Simulation summary

AgIn3P2Se2 in #115 | HSE06 | p-type Fermi surface complexity factor calculated with the HSE06 hybrid functional: 0.9 | smallest principal hole effective mass (HSE06): 0.61 m0 | largest principal hole effective mass (HSE06): 1.08 m0 | minimum vertical separation between the two highest valence bands near the VBM (HSE06): 0.07 eV | assured hole complexity factor calculated with the HSE06 hybrid functional: 0.9 | assured DOS mass md* for holes from HSE06: 0.67 m0
spinel CdAl2S4 | HSE06 | p-type Fermi surface complexity factor calculated with the HSE06 hybrid functional: 8.5 | smallest principal hole effective mass (HSE06): 0.97 m0 | largest principal hole effective mass (HSE06): 0.97 m0 | minimum vertical separation between the two highest valence bands near the VBM (HSE06): 0.00 eV | assured hole complexity factor calculated with the HSE06 hybrid functional: 5.5 | assured DOS mass md* for holes from HSE06: 3.22 m0
K2SnP2S6 in #147 | HSE06 | p-type Fermi surface complexity factor calculated with the HSE06 hybrid functional: 2.4 | smallest principal hole effective mass (HSE06): 1.23 m0 | largest principal hole effective mass (HSE06): 21.63 m0 | minimum vertical separation between the two highest valence bands near the VBM (HSE06): 0.25 eV | assured hole complexity factor calculated with the HSE06 hybrid functional: 2.2 | assured DOS mass md* for holes from HSE06: 2.64 m0
Tl2SnSb2S6 in P-3 | HSE06 | p-type Fermi surface complexity factor calculated with the HSE06 hybrid functional: 8.2 | smallest principal hole effective mass (HSE06): 1.19 m0 | largest principal hole effective mass (HSE06): 3.22 m0 | minimum vertical separation between the two highest valence bands near the VBM (HSE06): 0.00 eV | assured hole complexity factor calculated with the HSE06 hybrid functional: 5.2 | assured DOS mass md* for holes from HSE06: 3.17 m0
PbTi3O7 (lead titanium oxide) in #11 | HSE06 | p-type Fermi surface complexity factor calculated with the HSE06 hybrid functional: 3.6 | smallest principal hole effective mass (HSE06): 1.00 m0 | minimum vertical separation between the two highest valence bands near the VBM (HSE06): 0.00 eV | assured hole complexity factor calculated with the HSE06 hybrid functional: 3.6 | assured DOS mass md* for holes from HSE06: 4.46 m0 | Nv*K* (electrons, HSE06): 2.9
chalcopyrite AgAlSe2 | HSE06 | p-type Fermi surface complexity factor calculated with the HSE06 hybrid functional: 1.2 | smallest principal hole effective mass (HSE06): 0.73 m0 | largest principal hole effective mass (HSE06): 1.09 m0 | minimum vertical separation between the two highest valence bands near the VBM (HSE06): 0.21 eV | assured hole complexity factor calculated with the HSE06 hybrid functional: 1.2 | assured DOS mass md* for holes from HSE06: 1.05 m0
Bi3SbO7 in #2 | HSE06 | p-type Fermi surface complexity factor calculated with the HSE06 hybrid functional: 2.3 | smallest principal hole effective mass (HSE06): 2.20 m0 | largest principal hole effective mass (HSE06): 4.64 m0 | minimum vertical separation between the two highest valence bands near the VBM (HSE06): 0.08 eV | assured hole complexity factor calculated with the HSE06 hybrid functional: 2.2 | assured DOS mass md* for holes from HSE06: 4.35 m0
Na3InS3 in C2/c | HSE06 | p-type Fermi surface complexity factor calculated with the HSE06 hybrid functional: 0.8 | smallest principal hole effective mass (HSE06): 1.50 m0 | largest principal hole effective mass (HSE06): 4.42 m0 | minimum vertical separation between the two highest valence bands near the VBM (HSE06): 0.05 eV | assured hole complexity factor calculated with the HSE06 hybrid functional: 0.8 | assured DOS mass md* for holes from HSE06: 2.22 m0
In3AsP2 in Cc | HSE06 | p-type Fermi surface complexity factor calculated with the HSE06 hybrid functional: 1.6 | smallest principal hole effective mass (HSE06): 0.44 m0 | largest principal hole effective mass (HSE06): 0.53 m0 | minimum vertical separation between the two highest valence bands near the VBM (HSE06): 0.01 eV | assured hole complexity factor calculated with the HSE06 hybrid functional: 1.6 | assured DOS mass md* for holes from HSE06: 0.66 m0
AgZn2BO4 in #121 | HSE06 | p-type Fermi surface complexity factor calculated with the HSE06 hybrid functional: 3.4 | smallest principal hole effective mass (HSE06): 1.06 m0 | largest principal hole effective mass (HSE06): 5.90 m0 | minimum vertical separation between the two highest valence bands near the VBM (HSE06): 1.13 eV | assured hole complexity factor calculated with the HSE06 hybrid functional: 3.4 | assured DOS mass md* for holes from HSE06: 3.27 m0
MgHgSi2P4 in I-4 | HSE06 | p-type Fermi surface complexity factor calculated with the HSE06 hybrid functional: 1.8 | smallest principal hole effective mass (HSE06): 0.79 m0 | largest principal hole effective mass (HSE06): 0.83 m0 | minimum vertical separation between the two highest valence bands near the VBM (HSE06): 0.09 eV | assured hole complexity factor calculated with the HSE06 hybrid functional: 1.1 | assured DOS mass md* for holes from HSE06: 0.74 m0
tolovkite (IrSbS) | HSE06 | p-type Fermi surface complexity factor calculated with the HSE06 hybrid functional: 6.0 | smallest principal hole effective mass (HSE06): 0.46 m0 | largest principal hole effective mass (HSE06): 0.46 m0 | minimum vertical separation between the two highest valence bands near the VBM (HSE06): 0.16 eV | assured hole complexity factor calculated with the HSE06 hybrid functional: 6.0 | assured DOS mass md* for holes from HSE06: 1.51 m0
CaCdO2 in P4/mmm | HSE06 | p-type Fermi surface complexity factor calculated with the HSE06 hybrid functional: 5.5 | smallest principal hole effective mass (HSE06): 0.42 m0 | largest principal hole effective mass (HSE06): 1.60 m0 | minimum vertical separation between the two highest valence bands near the VBM (HSE06): 0.19 eV | assured hole complexity factor calculated with the HSE06 hybrid functional: 3.9 | assured DOS mass md* for holes from HSE06: 2.03 m0
Cd2OTe in I-42d | HSE06 | p-type Fermi surface complexity factor calculated with the HSE06 hybrid functional: 2.6 | smallest principal hole effective mass (HSE06): 1.00 m0 | largest principal hole effective mass (HSE06): 2.09 m0 | minimum vertical separation between the two highest valence bands near the VBM (HSE06): 0.32 eV | assured hole complexity factor calculated with the HSE06 hybrid functional: 2.6 | assured DOS mass md* for holes from HSE06: 2.92 m0
BeSe in P63/mmc | HSE06 | p-type Fermi surface complexity factor calculated with the HSE06 hybrid functional: 4.3 | smallest principal hole effective mass (HSE06): 0.16 m0 | largest principal hole effective mass (HSE06): 2.68 m0 | minimum vertical separation between the two highest valence bands near the VBM (HSE06): 0.35 eV | assured hole complexity factor calculated with the HSE06 hybrid functional: 4.3 | assured DOS mass md* for holes from HSE06: 1.14 m0
BiInSe3 (bismuth indium selenide) in #160 | HSE06 | p-type Fermi surface complexity factor calculated with the HSE06 hybrid functional: 2.3 | smallest principal hole effective mass (HSE06): 0.29 m0 | largest principal hole effective mass (HSE06): 0.45 m0 | minimum vertical separation between the two highest valence bands near the VBM (HSE06): 0.76 eV | assured hole complexity factor calculated with the HSE06 hybrid functional: 2.3 | assured DOS mass md* for holes from HSE06: 0.66 m0